Calculated properties

## SrY4Rh5 (P4/mmm, #123)
r2SCAN+SOC results
remark: doubtful: it includes the strain energy of another functional's geometry
formation energy: -0.74 eV per atom

## Sc2Cr2CSi2 (C2/m)
DFT-r2SCAN results
remark: doubtful: it includes the strain energy of another functional's geometry
formation energy: -0.56 eV per atom

## Ba2SrCaSe2S2 (P2/m, #10)
DFT-HSE06 results
formation energy: -2.25 eV per atom

## Ga5P2Sb3 (Imm2, #44)
DFT-PBEsol results
formation energy: -0.19 eV per atom

## Mg7Sn (I4/mmm, #139)
vdW-DF-cx results
remark: doubtful: it includes the strain energy of another functional's geometry
formation energy: -0.07 eV per atom

## Hf2CSi (P6_3/mmc, #194)
OFR2 results
remark: doubtful: it includes the strain energy of another functional's geometry
formation energy: -0.88 eV per atom

## HfP2O6F2 (P-3m1), sheet, 1 layer
r2SCAN+D3(BJ) results
formation energy: -2.95 eV per atom

## Rh3In (P63/mmc)
SCAN+rVV10 results
remark: doubtful: it includes the strain energy of another functional's geometry
formation energy: -0.16 eV per atom